Q: What does DFT (PBEsol) give for Te_Se in a sheet of B1 Se2 Ta2 (on 1 of 14 sublattice sites) (remark: doubtful)?
A: The work function is 5.1 eV.